Simulation summary

| formula | symmetry | theory | result |
|---|---|---|---|
| monoclinic Rb3Sc2TiSe6 (rubidium scandium titanium selenide) | C2/m | r2SCAN+rVV10 | electrons per atom (filled shells, Rb 4p) 6.0; band centre from the valence band top (filled shells, Rb 4p) -12.00 eV; electrons per atom (filled shells, Sc 3d) 1.6; electrons per atom (filled shells, Ti 3d) 2.6; band centre from the valence band top (filled shells, Ti 3d) -2.19 eV; electrons per atom (filled shells, Se 4p) 4.9 |
| tetragonal MgRh4Zn2Si (magnesium rhodium zinc silicide) | P4/mmm | r²SCAN | electrons per atom (filled shells, Rh 4d) 8.7; band centre from the Fermi level (filled shells, Rh 4d) -2.43 eV; electrons per atom (filled shells, Zn 3d) 10; band centre from the Fermi level (filled shells, Zn 3d) -7.03 eV; electrons per atom (filled shells, Si 3p) 2.8; band centre from the Fermi level (filled shells, Si 3p) -4.53 eV |